{"formula": "Ru₂CuAl₃", "sg": "P4/mmm", "case": "neutral aluminum antisite on the copper site, 24-atom supercell, elemental reference states", "xc": "SevenNet-0 (machine-learned potential)", "ΔEf [eV]": 0.2}
{"formula": "HfTi₃S₂Se₄Te₂", "sg": "Cm", "xc": "rev-vdW-DF2", "calculated E_gap [eV]": 0.0}
{"formula": "SnAu₂SbBi₂", "sg": "Cm", "xc": "optB88-vdW", "DOS within ~0.4 eV of EF [states/eV per atom]": 0.365}
{"formula": "BeCd3S4", "sg": "I-42m", "case": "(100) surface, 11.2 Å film", "xc": "HSE06", "calculated E_gap [eV]": 1.7}
{"formula": "Ti₂NbCo", "case": "(110) thin film, ~8 Å thick, indexed on the ordered crystal's axes", "xc": "LDA", "DOS within ~0.2 eV of EF [states/eV per atom]": 1.042}
{"formula": "PbGe₄", "sg": "Imm2", "xc": "r2SCAN", "calculated E_gap [eV]": 0.0}
{"formula": "Sc₂SnAs", "sg": "R3̄m", "case": "titanium incorporated on the scandium sublattice, 1 in every 14 substituted", "xc": "r2SCAN", "lattice parameter a [angstrom]": 3.776, "unit-cell edge length c [angstrom]": 21.83, "⟨d⟩ from the doped site to its 3 NNs [angstrom]": 2.517, "volumetric strain based on volume per atom [%]": -1.157}
{"formula": "BiSbTe₃", "sg": "Pmn2₁", "case": "atomically thin sheet, 2L", "xc": "HISS", "ionisation energy [eV]": 5.3}
{"formula": "Ta₄NbW₃Ir₂", "sg": "Amm2", "xc": "r2SCAN", "remark": "doubtful: the cell and its end members may not have kept one structure", "alloy formation enthalpy from the I4/mmm parent compounds Ta₂W₂Ir and Ta₂Nb₂Ir [meV per atom]": -22.30}
{"formula": "CdCo2F6", "sg": "P-31m", "case": "(10-10) surface, 13.4 Å film", "xc": "HSEsol", "ionisation energy [eV]": 7.1}
{"formula": "TiSi₂", "sg": "P3₂12", "case": "silver incorporated on the silicon sublattice, 1 in every 18 substituted", "xc": "HSE06", "ΔE_sub [eV]": 2.8}
{"formula": "NbMo6", "sg": "R-3", "case": "(10-10) surface, 3.4 Å film", "xc": "r2SCAN", "⟨dNN⟩ [angstrom]": 2.452, "film thickness (nucleus to nucleus) [angstrom]": 2.333, "min. internuclear distance [angstrom]": 2.375}
{"formula": "RuRh₂Co₂", "sg": "P3m1", "xc": "r2SCAN", "DOS within ~0.4 eV of EF [states/eV per atom]": 1.105, "spin polarization near EF [%]": -13.22, "largest local magnetic moment (spin contribution) [μB]": 1.980}
{"formula": "ZrSnPtS6", "sg": "Cm", "case": "sheet, 1 layer", "xc": "HSE06", "ionisation energy [eV]": 7.0}
{"formula": "SnGe₁₄C", "sg": "P3m1", "case": "neutral tin monovacancy, supercell of 64 atoms", "xc": "LDA", "DOS within ~0.4 eV of EF [states/eV per atom]": 0.169}
{"formula": "Mg₂Ir₃Sb", "case": "(101̄0) thin film, ~8 Å thick, indexed on the ordered crystal's axes", "xc": "HSE06", "calculated E_gap [eV]": 0.0}
{"formula": "TaRhNi2", "sg": "Amm2", "case": "neutral C interstitial, 32-atom cell, from the pure elements", "xc": "r2SCAN", "ΔEf [eV]": 1.5}
{"formula": "Hf₃MnN", "sg": "Cmcm", "xc": "r2SCAN", "Debye temperature (elastic) [K]": 321.5}
{"formula": "IrNi", "sg": "R-3m", "xc": "r2SCAN+rVV10", "DOS within ~0.2 eV of EF [states/eV per atom]": 1.331, "avg. Fermi velocity vF [10⁵ m/s]": 3.929}
{"formula": "MgAgCl₃(112̄0) slab", "sg": "R3̄", "case": "t_film = 13.0 Å", "xc": "PBEsol", "ionisation energy [eV]": 6.9}
{"formula": "Y3Ag3Si2Ge", "sg": "P-62m", "xc": "MACE-MPA-0 (machine-learned potential)", "single-crystal elastic constant C44 [GPa]": 64.92, "Hill-averaged Poisson ratio": 0.242, "longitudinal wave velocity of the polycrystalline aggregate [km/s]": 4.949, "S-wave velocity of the polycrystalline material [km/s]": 2.885, "Debye temperature (elastic) [K]": 348.1}
{"formula": "YPdAu₄", "sg": "R3m", "xc": "v2-sregTM", "DOS within ~0.4 eV of EF [states/eV per atom]": 0.429}
{"formula": "2H-CdI₂", "case": "atomically thin sheet, layer number N = 1", "xc": "rev-vdW-DF2", "ionisation energy [eV]": 6.5}
{"formula": "W₄Ag", "sg": "I4/m", "case": "cadmium incorporated on the silver sublattice, 1 in every 5 substituted", "xc": "BEEF-vdW", "DOS within ~0.4 eV of EF [states/eV per atom]": 0.807}
{"formula": "ZrTiNbN₃(110) slab", "sg": "I4mm", "case": "t_film = 4.4 Å", "xc": "WC", "E_vac − EF [eV]": 2.2}
{"formula": "CuIn₂AsS₂(100) slab", "sg": "I4̄m2", "case": "t_film = 4.1 Å", "xc": "PBEsol", "electron affinity (EA) [eV]": 4.2}
{"formula": "Zr2MoN3", "sg": "C2/m", "case": "(100) surface, 11.4 Å film", "xc": "PBEsol", "γ_surf [J m⁻²]": 2.5}
{"formula": "YScPt₄Al₂", "sg": "P6̄m2", "case": "nickel incorporated on the aluminum sublattice, 1 in every 8 substituted", "xc": "PBEsol", "DOS within ~0.4 eV of EF [states/eV per atom]": 0.518}
{"formula": "Hf₃Fe₂In(101) slab", "sg": "P4/mmm", "case": "t_film = 11.7 Å", "xc": "PBEsol", "DOS within ~0.2 eV of EF [states/eV per atom]": 0.882}
{"formula": "Sr₃Au₂Ge₂", "case": "(001) thin film, about 14 Å thick, orientation given in the ordered crystal's axes, with calcium in place of the outermost strontium", "xc": "PBEsol", "⟨dNN⟩ [angstrom]": 2.790, "z_max − z_min of the atomic positions [angstrom]": 12.22, "first-neighbor distance from a substitutional site to the film's host atoms [angstrom]": 3.018}
{"formula": "CdHg2ZnS4", "sg": "I-42m", "case": "(100) surface, 8.6 Å film", "xc": "HISS+SOC", "calculated E_gap [eV]": 2.3}
{"formula": "ScNiPt₄", "sg": "Cmmm", "xc": "PBEsol", "remark": "doubtful: the cell and its end members may not have kept one structure", "alloy formation enthalpy from the P6/mmm parent compounds ScNi₅ and ScPt₅ [meV per atom]": -78.12}